Calculated properties

At the MS2 level, TlMgAlI<sub>2</sub>Br<sub>4</sub> in C2, monoclinic (remark: doubtful: it includes the strain energy of another functional's geometry) shows a formation energy from the elements of -1.16 eV per atom. According to SevenNet-l3i5+D3(BJ) (machine-learned potential), ZnBiI in Cmcm (remark: doubtful: it relaxed to a cell whose proportions differ from the given one's by over 8%) has a formation energy from the elements of -0.25 eV per atom. According to DFT-PBEsol, MgInAlSe<sub>3</sub>S in P1, triclinic has a formation energy from the elements of -0.88 eV per atom. According to DFT-r2SCAN, WCu5 in Cmmm has a formation energy from the elements of 0.34 eV per atom. According to DFT (LDA), TaZr<sub>2</sub>CN<sub>2</sub> in Imm2, orthorhombic (remark: doubtful: it includes the strain energy of another functional's geometry) has a formation energy from the elements of -1.75 eV per atom. At the RPA@PBEsol level, FeOsRhGe in F-43m, cubic (remark: doubtful: it includes the strain energy of another functional's geometry) shows a formation energy from the elements of -0.09 eV per atom. At the DFT (LDA) level, CaZn2Sn in Fm-3m (remark: doubtful: it includes the strain energy of another functional's geometry) shows a formation energy from the elements of -0.24 eV per atom. According to DFT-PBEsol, CaSiPAs in I212121 has a formation energy from the elements of -0.63 eV per atom. According to DFT-r2SCAN, Ti6Si2P in P-62m has a formation energy from the elements of -0.91 eV per atom. At the DFT-PBEsol level, alpha-ThSi2-type LaSi2 in I41/amd shows a formation energy from the elements of -0.73 eV per atom. In the lab, LaSi2 (I41/amd) shows a formation enthalpy of -44.4 kcal/mol (298 K). According to DFT (LDA), CaY2Pt2Au in I4mm has a formation energy from the elements of -1.05 eV per atom. At the AM05 level, LaPt<sub>2</sub>ZnSi<sub>2</sub> in P-3m1, trigonal (remark: doubtful: it includes the strain energy of another functional's geometry) shows a formation energy from the elements of -0.86 eV per atom. At the DFT-r2SCAN level, InGa<sub>2</sub>Sb<sub>2</sub>As in Imm2, orthorhombic shows a formation energy from the elements of -0.29 eV per atom. According to MACE-MPA-0 (machine-learned potential), Al<sub>4</sub>AsBi<sub>3</sub> in Pmm2, orthorhombic has a formation energy from the elements of -0.03 eV per atom. According to DFT (LDA), La<sub>2</sub>Y<sub>3</sub>Ta<sub>2</sub>O<sub>12</sub> in C2/m, monoclinic (remark: doubtful: it includes the strain energy of another functional's geometry) has a formation energy from the elements of -3.70 eV per atom. According to r2SCAN+SOC, Ta2Al3In in Fmmm has a formation energy from the elements of 0.06 eV per atom. According to PET-OMAD-S (machine-learned potential), HfZrTa2Se8 in C2/m (remark: doubtful: it includes the strain energy of another functional's geometry) has a formation energy from the elements of -1.04 eV per atom. According to DFT-PBEsol, AlB2 in P6/mmm has a formation energy from the elements of -0.07 eV per atom. Experimentally, it has a formation enthalpy of -67 kJ/mol (hexagonal). At the DFT-r2SCAN level, Sr<sub>2</sub>BeAs<sub>2</sub> in Cmc2<sub>1</sub>, orthorhombic shows a formation energy from the elements of -1.08 eV per atom. At the DFT-r2SCAN level, AlSc<sub>3</sub>Ru<sub>2</sub> in P4/mmm, tetragonal shows a formation energy from the elements of -0.64 eV per atom. At the DFT-PBEsol level, Hf<sub>2</sub>WIn in P4/mmm, tetragonal shows a formation energy from the elements of -0.15 eV per atom. At the WC level, Sr<sub>4</sub>Ag in Pm-3m, cubic shows a formation energy from the elements of -0.02 eV per atom. At the DFT-r2SCAN level, InGa<sub>2</sub>As<sub>3</sub> in C2/m, monoclinic shows a formation energy from the elements of -0.27 eV per atom. At the PET-OMat-S (machine-learned potential) level, MoPb<sub>2</sub> in I4/mcm, tetragonal shows a formation energy from the elements of 0.41 eV per atom.